Simulation summary

Formula; Symmetry; Theory; Lattice constant a [Å]; Lattice constant b [Å]; Lattice constant c [Å]; Density [g/cm³]; Mean distance to the nearest neighbour [Å]; Β of the conventional cell [°]
Pb4SSe2Te; C2/m; r2SCAN; 14.60; 4.395; 7.595; 7.931; 3.072; 99.85